Computed values

Ba2Cu2F7 (P-1) | r2SCAN+U | n(Ba 5p) per atom summed over filled states 5.9 | Ba 5p-band center vs. VBM (occupied states) -12.24 eV | n(Cu 3d) per atom summed over filled states 9.5 | Cu 3d-band center vs. VBM (occupied states) -3.13 eV | n(F 2p) per atom summed over filled states 5.7 | F 2p-band center vs. VBM (occupied states) -5.09 eV
Gd3NbO7 (Pnma) | DFT-r2SCAN | n(O 2p) per atom summed over filled states 4.9 | O 2p-band center vs. VBM (occupied states) -2.11 eV
Ga2Pt3S2 (R-3m) | DFT-r2SCAN | n(Pt 5d) per atom summed over filled states 8.8 | platinum 5d band centre (filled states only, Fermi level at zero) -4.04 eV | n(Ga 4s) per atom summed over filled states 1.4 | gallium 4s band centre (filled states only, Fermi level at zero) -6.31 eV | n(Ga 4p) per atom summed over filled states 1.9 | gallium 4p band centre (filled states only, Fermi level at zero) -4.49 eV
La3Rb3Te8Zr (R-3m) | r2SCAN+rVV10 | n(Rb 4p) per atom summed over filled states 6.0 | Rb 4p-band center vs. VBM (occupied states) -10.94 eV | n(La 5d) per atom summed over filled states 1.8 | n(La 4f) per atom summed over filled states 0.2 | La 4f-band center vs. VBM (occupied states) -0.83 eV | n(Zr 4d) per atom summed over filled states 2.6